{"formula": "methylated amorphous SiO2 with 2.8 Si-CH3/nm² and 1.4 OH/nm² (model of SiOCH)", "case": "H2 adsorbed on a full inhibitor layer of butylphosphonic acid (bound by BuPO3H2 + OH* → PC4H10O3* + H2O; 0.7 per nm²), 1.45 nm² supercell, gas pressure 10 Pa", "xc": "transition-state theory on ωB97M-V//r²SCAN+rVV10", "remark": "r2SCAN+rVV10 missed its lab check on layers' densities and losses; one patch of a glass that a learned potential made; the slab may have a lower form", "log10(equilibrium coverage) of the molecularly adsorbed species at 250 °C, as a fraction of sites and with reactions neglected": -7.9}